Simulation summary

Crystal & Symmetry & System & Method & Result \\
\hline
Cu2Te3Zr & C2/m, no. 12 & at 8 GPa & DFT (LDA) & electronic DOS in a window of about ±0.4 eV centered on the Fermi energy 0.166 states/eV per atom \\
CdHg2S2Se & Cmc21, no. 36 & - & M06 & theoretical smallest valence-to-conduction band gap at the same k-point 1.549 eV \\
V4Fe & I4/m & at 6 GPa & AM05 & theoretical Eg 0.00 eV \\
ordered Sc0.2In0.6Ga0.2N & R3m, no. 160 & - & r2SCAN+rVV10 & effective mass of electrons 0.13 mₑ \\